{"compound": "bare, unpassivated (0001) surface of the α polymorph of Al2O3", "system": "surface Al atom (bonded to 3 O, and to C of the adsorbate; 0.5 Å above the adsorbate-free surface's top heavy atom; one of 2 alike) beside intact adsorbed MgCp2, surface concentration Γ = 0.73 nm⁻²", "method": "PBEsol ΔSCF on r2SCAN+rVV10 geometries", "remark": "its lab check passed, but had no case like this; partly dissociated, with a bond stretched by over 18%; its calibration, in a metal, may not carry over", "Al 2p3/2 XPS binding energy referred to the vacuum level of the surface before adsorption and calibrated to a single measured peak [eV]": 78.00}